First-principles data

| Formula | Symmetry | System | Functional | Result |
|---|---|---|---|---|
| BeAg2SiS4 | I-42m | - | BEEF-vdW | elastic Debye temperature 310.4 K |
| Sr4Sc4In3Ga | I4mm | +2% [110] uniaxial strain, lateral dimensions fixed | PET-OMat-S (machine-learned potential) | lowest optical phonon at the zone centre (negative if imaginary) 58.76 cm⁻¹ |
| TiMo2SiC4 | P3m1 | - | HSE06 | density of states within about 0.2 eV of the Fermi level 0.167 states/eV per atom |
| Ag2CdGeSe4 | I-42m | using the Ag2CdSnSe4 cell parameters | HISS | calculated band gap 1.13 eV |
| Ta2Li | P2_1/m | pressurized to 5 GPa | LDA | density of states within about 0.2 eV of the Fermi level 0.868 states/eV per atom |
| CsRbSbF5 | Amm2 | - | r²SCAN | lowest optical phonon at the zone centre (negative if imaginary) 27.22 cm⁻¹; mean electronic relative permittivity 2.359; long-wavelength refractive index (mean over directions) 1.536 |
| BaSrCa2O2S2 | P3m1 | - | LDA | calculated band gap 3.14 eV |
| Cd3Ga3Sb3SeS2 | Cm | - | MACE-MPA-0 (machine-learned potential) | volume 28.6 Å³/atom |
| TiMoCu2 | Imm2 | - | BEEF-vdW | density of states within about 0.2 eV of the Fermi level 1.201 states/eV per atom; mean Fermi velocity 1.830 10⁵ m/s |
| AgScSe2 | I-42d | - | MS2 | hole mass (harmonic mean over directions) 1.424 m_e |
| Li3VTe4 | P-43m | - | LMBJ | hole mass (harmonic mean over directions) 1.368 m_e |
| HfScTa4 | F-43m | - | PET-OMat-S (machine-learned potential) | volume 20.3 Å³/atom |